| Compound | Functional | O2 dissociation barrier height [eV] | O2 dissociative chemisorption energy [eV] |
|---|---|---|---|
| O2 on strained Be(0001) (ε = +2%) with 3/4 ML O* | PET-MAD (a learned potential) | 0.00 | -12.0 |